First-principles data

At the DD-RSH-CAM with spin-orbit coupling level, orthorhombic K₂ZnO₂ (space group Ibam) shows a calculated DD-RSH-CAM direct–fundamental gap difference Eg,dir − Eg of 0.00 eV. At the DD-RSH-CAM with spin-orbit coupling level, B2 potassium iodide shows a calculated DD-RSH-CAM direct–fundamental gap difference Eg,dir − Eg of 0.15 eV. According to DD-RSH-CAM with spin-orbit coupling, cubic zinc thioaluminate (space group Fd3̄m) has a calculated DD-RSH-CAM direct–fundamental gap difference Eg,dir − Eg of 0.00 eV. According to DD-RSH-CAM with spin-orbit coupling, beta-GaAlO₃ has a calculated DD-RSH-CAM direct–fundamental gap difference Eg,dir − Eg of 0.06 eV. At the DD-RSH-CAM with spin-orbit coupling level, tetragonal Cs₂CaI₄ (space group I4/mmm) shows a calculated DD-RSH-CAM direct–fundamental gap difference Eg,dir − Eg of 0.00 eV. At the DD-RSH-CAM with spin-orbit coupling level, cubic beryllium telluride (space group F4̄3m) shows a calculated DD-RSH-CAM direct–fundamental gap difference Eg,dir − Eg of 1.78 eV. According to DD-RSH-CAM with spin-orbit coupling, rhombohedral sodium yttrium oxide (space group R3̄m) has a calculated DD-RSH-CAM direct–fundamental gap difference Eg,dir − Eg of 0.00 eV. According to DD-RSH-CAM with spin-orbit coupling, trigonal Ca₂PbI₆ (space group P3̄1m) has a calculated DD-RSH-CAM direct–fundamental gap difference Eg,dir − Eg of 0.00 eV. At the DD-RSH-CAM with spin-orbit coupling level, PbCd(BO3)2 (space group R-3) shows a calculated DD-RSH-CAM direct–fundamental gap difference Eg,dir − Eg of 0.51 eV. At the DD-RSH-CAM with spin-orbit coupling level, rhombohedral CsGeCl3 (space group R3m) shows a calculated DD-RSH-CAM direct–fundamental gap difference Eg,dir − Eg of 0.00 eV. According to DD-RSH-CAM with spin-orbit coupling, rhombohedral Pb₂ZnTeO₆ (space group R3̄) has a calculated DD-RSH-CAM direct–fundamental gap difference Eg,dir − Eg of 0.92 eV. At the DD-RSH-CAM with spin-orbit coupling level, trigonal Mg₂ZnI₆ (space group P3̄1m) shows a calculated DD-RSH-CAM direct–fundamental gap difference Eg,dir − Eg of 0.14 eV. At the DD-RSH-CAM level, orthorhombic Na₂MgCl₄ (space group Pbam) shows a calculated DD-RSH-CAM direct–fundamental gap difference Eg,dir − Eg of 0.01 eV. According to DD-RSH-CAM, rhombohedral Al4C3 (space group R-3m) has a calculated DD-RSH-CAM direct–fundamental gap difference Eg,dir − Eg of 0.74 eV. According to DD-RSH-CAM with spin-orbit coupling, rock-salt cesium chloride has a calculated DD-RSH-CAM direct–fundamental gap difference Eg,dir − Eg of 0.08 eV. According to DD-RSH-CAM with spin-orbit coupling, 4H-PbI2 (space group P63mc) has a calculated DD-RSH-CAM direct–fundamental gap difference Eg,dir − Eg of 0.00 eV. According to DD-RSH-CAM with spin-orbit coupling, Cs3MgCl5 (space group I4/mcm) has a calculated DD-RSH-CAM direct–fundamental gap difference Eg,dir − Eg of 0.00 eV. At the DD-RSH-CAM with spin-orbit coupling level, Cs2AgBiCl6 double perovskite (space group Fm-3m) shows a calculated DD-RSH-CAM direct–fundamental gap difference Eg,dir − Eg of 0.51 eV. At the DD-RSH-CAM with spin-orbit coupling level, zinc-blende ZnSe (space group F4̄3m) shows a calculated DD-RSH-CAM direct–fundamental gap difference Eg,dir − Eg of 0.00 eV. According to DD-RSH-CAM with spin-orbit coupling, monoclinic TlBiCl₆ (space group C2) has a calculated DD-RSH-CAM direct–fundamental gap difference Eg,dir − Eg of 0.31 eV. According to DD-RSH-CAM with spin-orbit coupling, defect chalcopyrite zinc thiogallate has a calculated DD-RSH-CAM direct–fundamental gap difference Eg,dir − Eg of 0.00 eV. According to DD-RSH-CAM with spin-orbit coupling, tetragonal CaYOF₃ (space group P4/nmm) has a calculated DD-RSH-CAM direct–fundamental gap difference Eg,dir − Eg of 0.16 eV. According to DD-RSH-CAM with spin-orbit coupling, orthorhombic AgBiSCl₂ (space group Cmcm) has a calculated DD-RSH-CAM direct–fundamental gap difference Eg,dir − Eg of 0.00 eV. At the DD-RSH-CAM with spin-orbit coupling level, triclinic Tl₂SiSe₃ (space group P1̄) shows a calculated DD-RSH-CAM direct–fundamental gap difference Eg,dir − Eg of 0.11 eV.